DFT results

In the lab, bulk ZnS (4H, P63mc) shows a band gap of 3.85 eV.
Q: What does DFT (r2SCAN) give for the 4H-ZnS(112̄0) surface (thickness t = 5.7 Å)?
A: The calculated direct band gap is 3.238 eV.

Task: estimate the DFT-PBE result for P substituting for Se (site 3 of 3) in Hf4Se3Te5 [P3m1] (16.7% P).
Answer: D(E) averaged from about 0.4 eV below to about 0.4 eV above E_F 0.299 states/eV per atom